a-In–Ga–Zn–O with cation ratio In:Ga:Zn = 1:3:2, Zn atom (neighbours O at 1.92, 1.95, 1.98 and 2.01 Å; nearest metal Ga at 3.01 Å; 3.26 Å from the defect) at an O vacancy (charge +2; the missing O was bonded to 1 In, 1 Ga and 1 Zn; nearest metals Zn at 2.4 Å, In at 2.5 Å, Ga at 2.8 Å, Zn at 3.1 Å and Zn at 3.3 Å) by HSE06 on r²SCAN geometries (remark: such values missed their lab check; a learned potential made the glass) -> electric quadrupole interaction constant C_Q(⁶⁷Zn) 16.9 MHz, electric-field-gradient (EFG) asymmetry η 0.88
amorphous In-Ga-Zn oxide (In:Ga:Zn = 2:3:1), Zn atom (bonded to 5 O at 1.94 to 2.15 Å), defect-free, quenched sample 1 by r²SCAN with semicore states (remark: such values missed their lab check; a learned potential made the glass) -> electric quadrupole interaction constant C_Q(⁶⁷Zn) -15.3 MHz
amorphous In-Ga-Zn oxide (In:Ga:Zn = 10:1:1), Zn atom (bonded to 4 O at 1.92 to 2.06 Å), defect-free, quenched sample 4 by HSE06 on r²SCAN geometries (remark: such values missed their lab check; a learned potential made the glass) -> electric quadrupole interaction constant C_Q(⁶⁷Zn) 17.7 MHz
underdense amorphous InGaZnO4 of density 5.24 g/cm³, Zn atom (bonded to 5 O at 1.97 to 2.27 Å), quenched structure 2, no defects by r²SCAN with semicore states (remark: such values missed their lab check; a learned potential made the glass) -> electric quadrupole interaction constant C_Q(⁶⁷Zn) 35.8 MHz
a-In–Ga–Zn–O with cation ratio In:Ga:Zn = 5:1:6, Zn atom (bonded to 4 O; 3.48 Å from the defect) at an O vacancy (charge 0; the missing O was bonded to 2 In and 1 Ga; nearest metals Ga at 1.5 Å, In at 1.8 Å, Zn at 3.2 Å, In at 3.3 Å and Zn at 3.4 Å) by LAK on r²SCAN geometries (remark: such values missed their lab check; a learned potential made the glass; includes a lasting rearrangement of the glass) -> electric quadrupole interaction constant C_Q(⁶⁷Zn) -20.7 MHz
a-In–Ga–Zn–O with cation ratio In:Ga:Zn = 4:2:3, Zn atom (bonded to 4 O; 3.59 Å from the defect) at an O vacancy holding one H (charge +1; as H on metal; the missing O was bonded to 3 In and 1 Zn; nearest metals In at 1.9 Å, Zn at 2.0 Å, In at 2.5 Å, In at 3.1 Å and Zn at 3.5 Å) by HSE06 on r²SCAN geometries (remark: such values missed their lab check; a learned potential made the glass) -> electric quadrupole interaction constant C_Q(⁶⁷Zn) -15.6 MHz
amorphous oxide of Ga and Zn in the atomic ratio 1:5, Zn atom (bonded to 4 O; 3.76 Å from the defect) at an O vacancy (charge 0; the missing O was bonded to 4 Zn; nearest metals Zn at 1.4 Å, Zn at 1.9 Å, Zn at 1.9 Å, Ga at 3.3 Å and Zn at 3.5 Å) by DFT-r2SCAN (remark: such values missed their lab check; a learned potential made the glass) -> electric quadrupole interaction constant C_Q(⁶⁷Zn) -19.1 MHz, electric-field-gradient (EFG) asymmetry η 0.63
amorphous oxide of In and Zn in the atomic ratio 1:1, Zn atom (bonded to 4 O at 1.89 to 2.08 Å) (the higher in coupling of 2 such), quenched structure 2, no defects by HSE06 on r²SCAN geometries (remark: such values missed their lab check; a learned potential made the glass) -> electric quadrupole interaction constant C_Q(⁶⁷Zn) 34.4 MHz
amorphous oxide of In and Zn in the atomic ratio 1:2, Zn atom (bonded to 4 O; 3.85 Å from the defect) at an O vacancy (charge 0; the missing O was bonded to 1 In and 3 Zn; nearest metals In at 1.3 Å, Zn at 1.7 Å, Zn at 2.4 Å, Zn at 2.6 Å and Zn at 3.5 Å) by HSE06 on r²SCAN geometries (remark: such values missed their lab check; a learned potential made the glass) -> electric quadrupole interaction constant C_Q(⁶⁷Zn) -21.7 MHz
amorphous oxide of In and Zn in the atomic ratio 1:3, Zn atom (bonded to 4 O at 1.92 to 2.07 Å), quenched structure 1, no defects by r²SCAN with semicore states (remark: such values missed their lab check; a learned potential made the glass) -> electric quadrupole interaction constant C_Q(⁶⁷Zn) -20.9 MHz
a-In–Ga–Zn–O with cation ratio In:Ga:Zn = 1:1:4, Zn atom (bonded to 4 O; 3.73 Å from the defect) at an O vacancy (charge +2; the missing O was bonded to 1 Ga and 3 Zn; nearest metals Zn at 1.8 Å, Zn at 2.3 Å, Zn at 2.3 Å, Ga at 2.3 Å and Ga at 3.2 Å) by DFT-r2SCAN (remark: such values missed their lab check; a learned potential made the glass; includes a lasting rearrangement of the glass; the sign means little, as η is near 1) -> electric quadrupole interaction constant C_Q(⁶⁷Zn) -21.3 MHz, electric-field-gradient (EFG) asymmetry η 0.90
a-In–Ga–Zn–O with cation ratio In:Ga:Zn = 2:2:1, Zn atom (bonded to 4 O; 3.57 Å from the defect) at interstitial H (charge -1; as a hydroxyl; nearest metals Zn at 2.5 Å, In at 2.7 Å, In at 2.8 Å, Ga at 2.9 Å and Zn at 2.9 Å) by LAK on r²SCAN geometries (remark: such values missed their lab check; a learned potential made the glass; it may ionize in a larger cell; metals trap two of the electrons, and in HSE06 such forms are almost never as stable as charge +1; includes a lasting rearrangement of the glass) -> electric quadrupole interaction constant C_Q(⁶⁷Zn) -11.8 MHz